First-principles data

We ran PET-OMAD-S (machine-learned potential) on rhombohedral Ga₂AlBN₄ (R3m) (remark: without LO-TO splitting) and found that its highest zone-center phonon frequency is 1109 cm-1.
When trigonal RaMgPH (P3m1) (ε_biax = -1% in the (0001) plane) is calculated with rVV10+SOC (remark: without LO-TO splitting), the highest zone-center phonon frequency is 1020 cm-1.
When tetragonal TaNbCu₃Al₃ (P4mm) is calculated with HSE06 (remark: without LO-TO splitting), the highest zone-center phonon frequency is 344 cm-1.
We ran PBEsol on monoclinic Sc₂InN₃ (C2/m) (remark: without LO-TO splitting) and found that its highest zone-center phonon frequency is 604 cm-1.
When tetragonal CaPdTe (I4₁md) is calculated with PET-OMAD-S (machine-learned potential) (remark: without LO-TO splitting), the highest zone-center phonon frequency is 221 cm-1.
We ran PBEsol on monoclinic InGaAs₂ (Cm) (remark: without LO-TO splitting) and found that its highest zone-center phonon frequency is 247 cm-1.
When rhombohedral Ca₂Rh₃As (R3̄m) (ε_biax = -0.5% in the (0001) plane) is calculated with HSE06 (remark: without LO-TO splitting), the highest zone-center phonon frequency is 273 cm-1.
We ran HSE06 on hexagonal YGe₂ (P6/mmm) (remark: without LO-TO splitting) and found that its highest zone-center phonon frequency is 200 cm-1.
We ran r²SCAN on orthorhombic Ni₅Pb (Cmmm) (constrained to the Ni₅Ge lattice) (remark: without LO-TO splitting) and found that its highest zone-center phonon frequency is 328 cm-1.
When monoclinic ZnAsS₃ (C2/m) is calculated with HSE06+D3 (remark: without LO-TO splitting), the highest zone-center phonon frequency is 445 cm-1.
We ran r²SCAN on tetragonal Cs₄KF₅ (I4) (remark: without LO-TO splitting) and found that its highest zone-center phonon frequency is 196 cm-1.
When tetragonal Rb₂ZnGeSe₄ (I4̄2m) (under biaxial strain of -3% in the (100) plane, other dimensions fixed) is calculated with r²SCAN (remark: without LO-TO splitting), the highest zone-center phonon frequency is 291 cm-1.
When tetragonal LaCu₂GeSi (I4mm) is calculated with PET-OMat-S (machine-learned potential) (remark: without LO-TO splitting), the highest zone-center phonon frequency is 315 cm-1.
We ran HSE06 on rhombohedral LaNiAuGa (R3m) (remark: without LO-TO splitting) and found that its highest zone-center phonon frequency is 195 cm-1.
We ran PBEsol on hexagonal Sc₃NiAl₅ (P6̄2m) (remark: without LO-TO splitting) and found that its highest zone-center phonon frequency is 371 cm-1.
When Ti3TaO (Pm-3m) is calculated with HSE06 (remark: without LO-TO splitting), the highest zone-center phonon frequency is 545 cm-1.
We ran HSE06 on tetragonal LiHg₂BSe₄ (I4̄) (remark: without LO-TO splitting) and found that its highest zone-center phonon frequency is 583 cm-1.
When AuCuIn4 (P4/mmm) (+0.5% biaxial strain in the (110) plane) is calculated with HSE06 (remark: without LO-TO splitting), the highest zone-center phonon frequency is 159 cm-1.
When tetragonal Cs₂PbCl₂At₂ (I4/mmm) (pressurized to 6 GPa) is calculated with BEEF-vdW (remark: without LO-TO splitting), the highest zone-center phonon frequency is 227 cm-1.
We ran PBEsol on trigonal AlBN₂ (P3m1) (pressurized to 10 GPa) (remark: without LO-TO splitting) and found that its highest zone-center phonon frequency is 1052 cm-1.
We ran MACE-MPA-0+D3(BJ) (machine-learned potential) on wolframite-type GaTaO₄ (under biaxial strain of +2.4% in the (001) plane, other dimensions fixed) (remark: without LO-TO splitting) and found that its highest zone-center phonon frequency is 763 cm-1.
We ran r²SCAN on monoclinic HgZn₂SSe₂ (Cm) (remark: without LO-TO splitting) and found that its highest zone-center phonon frequency is 298 cm-1.
We ran PBEsol on monoclinic SnSi₆C (Pm) (under biaxial strain of -2.25% in the (100) plane, other dimensions fixed) (remark: without LO-TO splitting) and found that its highest zone-center phonon frequency is 760 cm-1.
We ran r²SCAN on rhombohedral Li₂PbGeCl₆ (R3) (remark: without LO-TO splitting) and found that its highest zone-center phonon frequency is 302 cm-1.
We ran PBEsol on cubic NiCuTe (F4̄3m) (remark: without LO-TO splitting) and found that its highest zone-center phonon frequency is 225 cm-1.
When rhombohedral Sn₄SSe₃ (R3̄m) (uniaxially strained by -3.6% along [11̄00]) is calculated with PET-OMAD-S (machine-learned potential) (remark: without LO-TO splitting), the highest zone-center phonon frequency is 196 cm-1.
We ran r²SCAN on monoclinic Ba₂CaGeTe₄ (P2/m) (constrained to the Ba₂CaSnTe₄ lattice) (remark: without LO-TO splitting) and found that its highest zone-center phonon frequency is 169 cm-1.
We ran LDA on trigonal K₃H₂Br (P3̄m1) (remark: without LO-TO splitting) and found that its highest zone-center phonon frequency is 730 cm-1.
When rhombohedral Ir₂TiAl₄ (R3̄m) (constrained to the Ir₂CuAl₄ lattice) is calculated with PBEsol (remark: without LO-TO splitting), the highest zone-center phonon frequency is 418 cm-1.
We ran vdW-DF3-opt1 on rhombohedral SrMgSe₂ (R3̄m) (remark: without LO-TO splitting) and found that its highest zone-center phonon frequency is 251 cm-1.
When tetragonal Ta₄Cr₃ (I4/mmm) (constrained to the Ta₄Mo₃ lattice) is calculated with MACE-MPA-0 (machine-learned potential) (remark: without LO-TO splitting), the highest zone-center phonon frequency is 229 cm-1.
We ran r²SCAN on hexagonal FeNiP (P6̄2m) (remark: without LO-TO splitting) and found that its highest zone-center phonon frequency is 408 cm-1.